Computed values

We ran LAK on BaPdGeSi2 (I4mm) and found that its V/N is 21.4 Å³/atom. We ran PBEsol on Mg₅TiSn₂ (C222) and found that its mean density of states in a window of roughly ±0.2 eV centred on E_F is 0.619 states/eV per atom, its spin polarization near the Fermi level is -3.96 %, its polycrystalline shear modulus in the Voigt-Reuss-Hill approximation is 31.12 GPa, its aggregate Young's modulus Y (VRH) is 78.59 GPa, its maximum spin magnetic moment on a single atom is 0.700 μ_B and its ν_VRH is 0.263. We ran PBEsol on CsPSSe₂ (Immm) (-1.6% uniaxial strain along [100]) and found that its V/N is 31.4 Å³/atom. We ran r2SCAN+D3(BJ)-ATM on Cu2GaAlOSe3 (P1) and found that its CBM effective mass is 0.15 m_e. We ran r2SCAN+SOC on LaScSe₂ (R3m) (on the lattice of YScSe2) and found that its mean density of states in a window of roughly ±0.2 eV centred on E_F is 0.337 states/eV per atom and its ⟨v_F⟩ is 3.502 10⁵ m/s. When BiTeO (I4/mmm) is calculated with SG4, the V/N is 23.1 Å³/atom. We ran HSE06 on As2Te5 (Fdd2) (remark: doubtful: it relaxed to a cell whose proportions differ from the given one's by over 8%) and found that its calculated minimum direct band gap is 1.837 eV. When ordered Sr₁.₅Ca₀.₅NBr (R-3m) is calculated with PBEsol, the C13 is 35.75 GPa, the C33 is 93.17 GPa, the C44 is 41.54 GPa, the ν_VRH is 0.234, the longitudinal acoustic velocity (polycrystalline average) is 4.803 km s⁻¹ and the polycrystalline transverse sound velocity is 2.829 km s⁻¹. When δ-YH2 (Fm-3m) is calculated with PBEsol, the intrinsic resistivity at 300 K is 12.8 micro-ohm cm. We ran PBEsol on LaEu₃Fe₄C₄ (I4mm) and found that its net magnetization is 1.79 μB per atom. When InAlTeS2 (Cm) is calculated with r2SCAN+rVV10 (remark: doubtful), the harmonic average of the effective mass of holes over crystal directions is 2.596 m_e. When Ti₆Nb₃NiPd₂ (Cmmm) is calculated with HSEsol, the mean density of states in a window of roughly ±0.4 eV centred on E_F is 0.728 states/eV per atom and the E_mix (ref. Ti₂NbPd and Ti₂NbNi, both P4/mmm) is 9.357 meV atom⁻¹. We ran PBEsol on PtPd₂NiGe₂ (P-4m2) and found that its in-plane ρλ product is 27.47 10⁻¹⁶ Ω m², its bulk resistivity × MFP, c direction is 51.62 10⁻¹⁶ Ω m², its ν_VRH is 0.386, its longitudinal acoustic velocity (polycrystalline average) is 4.577 km s⁻¹, its polycrystalline transverse sound velocity is 1.973 km s⁻¹ and its elastic-constant Debye temperature T_D is 272.7 K. We ran optB86b-vdW on Ti₂InN (P6₃/mmc) and found that its V/N is 14.3 Å³/atom. When Y₂AlC (R-3m) is calculated with PBEsol, the lowest zone-centre optic mode frequency (negative when imaginary) is 131.3 cm-1. When CsBe4P3 (P4/mmm) is calculated with AK13, the CBM effective mass is 0.33 m_e.